Calculated properties

| Crystal | Space group | Functional | Remark | Magnetic moment [μ_B/atom] |
|---|---|---|---|---|
| hexagonal ScMgIn | P6_3/mmc | r2SCAN meta-GGA | - | 0.0 |
| Cd2SbAs2Cl | C2/c | r²SCAN+rVV10 | - | 0.0 |
| rhombohedral CaVO2 | R-3m | r²SCANh | - | 0.0 |
| cubic Sc3Ni6Ge2 | Im-3m | r2SCAN meta-GGA | - | 0.0 |
| trigonal Cs2Al2Sb2O7 | P-3m1 | r2SCAN meta-GGA | - | 0.0 |
| orthorhombic MgCrVO4 | Imma | HSE06 hybrid DFT | - | 0.1 |
| Mn6FeZnN2 | P4/mmm | r2SCAN meta-GGA | the magnetic order is undecided | 0.0 |
| SnGeSe2 | Pmc21 | r²SCAN+rVV10 | - | 0.0 |